First-principles data

Compound	Space group	Case	Method	Result
RhBO₃	R3̄c	-	HSE	calculated minimum direct band gap 3.28 eV; calculated Eg^SOC 3.17 eV
LiFe₃PdGa₃Al₂	P4/nmm	-	GGA-PBEsol	incompressibility 144 GPa
CoCuBe intermetallic	P4/mmm	(101)-oriented surface	GGA-PBEsol	surface energy γ 2.31 J m-2
Y2Fe	Pnma	-	r²SCAN	total magnetic moment per atom 0.00 Bohr magnetons per atom
thallium mercury cadmium telluride (Tl₂HgCd₃Te₅)	Cm	-	r2SCAN+rVV10	formation energy per atom -0.38 eV atom⁻¹
manganese technetium oxide (MnTcO₃)	R3c	-	r2SCAN+U	largest atomic magnetic moment 4.11 μB; μ_0M_s 0.00 T; ferromagnetic stabilization energy relative to the lowest competing magnetic order -166 meV per magnetic atom
magnesium nickel manganese oxide (Mg₄NiMn₃O₈)	C222	(021)-oriented surface	r2SCAN+U	surface energy γ 1.31 J m-2
molybdenum technetium phosphide (MoTcP₂)	P6̄m2	-	GGA-PBEsol	incompressibility 243 GPa